First-principles data

formula  symmetry  system  method  energy of the lowest plasmon for the best-conducting or the mean polarisation [eV]  photon energy at which transitions between bands give an ε2 of 1 for the best-conducting or the mean polarisation [eV]
Sr4V3O10  I4/mmm  wavelength: 633, thickness: 10  r2SCAN+U, for the best-conducting or the mean polarisation  1.13  2.61